Computed values

Ba2AuP [Fm-3m]
functional: SCAN
hole mass (harmonic mean over directions): 0.262 m_e